Formula  Symmetry  Case  Functional  Remark  Vacuum work function [eV]  experiment
Rh2Si  Pnma, orthorhombic  (101) face, outer planes as cut: Rh/Rh/Si/Rh at depths of 0.0/0.2/0.5/0.8 Å, axes: 5.5 × 3.9 × 7.4 Å  RPBE//rev-vdW-DF2  not checked against measurements  4.53  -
uncovered (110) face of molybdenum  -  -  RPBE on r²SCAN+rVV10 geometries  -  4.45  -
TaSi2  P6422  (0001) surface  rev-vdW-DF2  not checked against measurements  4.45  TaSi2 (P6222): work function 4.71 eV (298 K)
niobium(IV) carbide (NbC)  Fm-3m, cubic  (110) face, 15.8 Å slab, with a stepped cut in a cell of 4.48 × 6.34 Å  r2SCAN  may depend on the slab's thickness; r2SCAN probably overstates the clean faces' magnetism  3.64  NbC (Fm-3m): work function 4.02 eV (298 K)
Mo3Al  Pm-3n, cubic  (110) face, outer planes as cut: Mo2/Mo2/Al2/Mo2 at depths of 0.0/0.9/1.8/2.6 Å  optB88-vdW//rev-vdW-DF2  not checked against measurements  4.66  -
rhodium monosilicide (RhSi)  Pnma, orthorhombic  (102) face, outer planes as cut: Si/Rh/Rh/Si at depths of 0.0/0.6/1.1/1.7 Å, axes: 5.6 × 3.1 × 6.4 Å  rev-vdW-DF2  not checked against measurements  4.95  -
titanium disilicide (TiSi2)  Fddd, orthorhombic  (001) face, axes: 4.8 × 8.3 × 8.5 Å  optB88-vdW//rev-vdW-DF2  not checked against measurements  3.95  TiSi2 (Fddd): work function 3.95 eV
tungsten silicide (WSi2)  I4/mmm, tetragonal  (100) face, C11b structure, 16.1 Å slab, relaxed in the 1×1 cell, cut between atomic planes 1.61 Å apart, with W and Si outermost on both sides  r2SCAN  -  4.58  WSi2 (I4/mmm): work function 4.7 eV (approximate mid-value of reported values)
zirconium trialuminide (ZrAl3)  I4/mmm, tetragonal  (110) face, outer planes as cut: Al4/Al2Zr2/Al4/Al2Zr2 at depths of 0.0/1.4/2.8/4.3 Å, axes: 4.0 × 4.0 × 17.3 Å  optB88-vdW//rev-vdW-DF2  not checked against measurements  4.23  ZrAl3 (phase not stated): work function 3.31 eV (1400 K, approximate)
elemental ruthenium (Ru)  P63/mmc, hexagonal  (10-15) face, outer planes as cut: Ru/Ru/Ru/Ru at depths of 0.0/0.7/0.8/1.5 Å  RPBE//rev-vdW-DF2  not checked against measurements  4.43  Ru (hcp, P63/mmc): work function 4.52 eV (photoelectric)
dipalladium silicide (Pd2Si)  P-62m, hexagonal  (10-10) face, outer planes as cut: Si/Pd/Pd2Si/Pd at depths of 0.0/0.4/1.9/3.4 Å  RPBE//rev-vdW-DF2  not checked against measurements  4.45  Pd2Si (P-62m): work function 5.1 eV (approximate mid-value of reported values)
NiAl  Pm-3m  (2 -1 1) surface, unreconstructed, vicinal to Al-ended (100), second lowest-energy edge termination in PBEsol at midway chemical potentials, whose least coordinated atom is Ni with 8 neighbours, with 1 fewer Al atom per period than the crystal and its terraces would have  LDA on rescaled PBEsol geometries  not checked against measurements  4.62  -
(100) surface of iridium  -  -  r²SCAN+rVV10  -  5.73  -
Cu(100) with Cr on 1/4 of the lattice sites of the first layer  -  -  r²SCAN+rVV10  the added element's arrangement is assumed  4.40  -
zirconium disilicide (ZrSi2)  Cmcm, orthorhombic  (110) face, outer planes as cut: Si/Si/Si/Si at depths of 0.0/0.7/1.1/1.8 Å, axes: 3.7 × 14.8 × 3.7 Å  r²SCAN+rVV10//rev-vdW-DF2  not checked against measurements  4.99  ZrSi2 (Cmcm): work function 3.9 eV
platinum dialuminide (PtAl2)  Fm-3m, cubic  (110) face  optB88-vdW//rev-vdW-DF2  not checked against measurements  4.70  -